{"compound": "ordered Al₀.₅Ga₀.₅P₀.₅As₀.₅", "space_group": "Pmm2", "system": "3/3 SL", "method": "DFT (PBEsol)", "density [g cm⁻³]": 3.912, "average nearest-neighbor distance ⟨d_NN⟩ [angstrom]": 2.394, "a-axis length [angstrom]": 3.935, "lattice parameter b [angstrom]": 3.936, "c lattice constant [angstrom]": 16.66, "average distance from Al to its 4 nearest neighbors [angstrom]": 2.411}
{"compound": "Ti-Ta-Ru compound TiTaRu₂", "space_group": "P4/mmm", "method": "DFT (PBEsol)", "remark": "doubtful", "density of states N(E) averaged over approximately E_F ± 0.4 eV [states/eV per atom]": 0.728}
{"compound": "ordered PdGe₀.₅Si₀.₅", "space_group": "Pmn2₁", "method": "WC", "density of states N(E) averaged over approximately E_F ± 0.4 eV [states/eV per atom]": 0.279}
{"compound": "Sn-Mo-Ni compound SnMoNi₆", "space_group": "Pmm2", "system": "1/1 SL", "method": "r2SCAN meta-GGA", "density of states N(E) averaged over approximately E_F ± 0.4 eV [states/eV per atom]": 0.804}